{"compound": "Hg3S2F2", "space_group": "I2_13, no. 199", "method": "derived from G0W0@HSE06", "G0W0 correction to the HSE06 band gap [eV]": 0.66}